Computed values

Within HSE06 on r2SCAN+rVV10 geometries, wurtzite Zn0.67Mg0.33O with Sr on 16.7% of the cation sites (stress-free, one quasi-random Zn24Mg16Sr8O48 cell) (remark: this method missed its lab check) is found to have a computed band gap (counting any defect levels) of 3.5 eV.
Sr-Zr co-doped wurtzite GaN with 12.5% Sr and 12.5% Zr on the cation sites (cell and ions relaxed to zero stress, single Ga₃₆Sr₆Zr₆N₄₈ SQS cell) was studied in HSE06 on r2SCAN+rVV10 geometries (remark: this method missed its lab check), where its computed band gap (counting any defect levels) equals 2.0 eV.
perovskite GdScO3 ((111) film at -2% biaxial strain, space group P21/c) was studied in DD-PBE0 on r2SCAN+rVV10 geometries (remark: not checked against measurements; 4f levels left out), where its computed band gap equals 6.5 eV.
Within HSE06 on r2SCAN+rVV10 geometries, layered hexagonal AlN co-doped with 8.33 cat% Ca and 8.33 cat% Ti, held flat (pinned to the wurtzite polymorph's (0001) surface mesh, biaxial in-plane strain of 0%, cation disorder from a single Al₄₀Ca₄Ti₄N₄₈ SQS) (remark: this method missed its lab check) is found to have a computed band gap (counting any defect levels) of 2.1 eV.